DFT results

Task: estimate the MS-PBEl result for Rh₉TaPu₂ (P3̄m1) (remark: doubtful: it includes the strain energy of another functional's geometry).
Answer: ΔH_mix relative to PuRh₃ (Pm3̄m) and TaRh₃ (Pm3̄m) 16.90 meV per atom